DFT results

Task: estimate the r2SCAN+rVV10 result for a surface Zn atom (bonded to 3 O, and to O of the adsorbate; 1.5 Å below the adsorbate-free surface's top heavy atom) beside the adsorbed product of the step O-ZnMe* + H2O → O-Zn(OH)* + CH4 (earlier: ZnMe2 binds at O-H and loses Me as CH4) on hydroxylated w-ZnO(0001) with a bridging OH coverage of 5.6 nm⁻² (coverage 0.92 per nm²) (remark: the slab has an unscreened polarization field; the product may have lower forms).
Answer: shortest Zn-O bond distance 1.93 Å, distance from Zn to its farthest bonded O neighbor 1.96 Å and interatomic distance of the Zn-O bond (substrate to adsorbate) 2.03 Å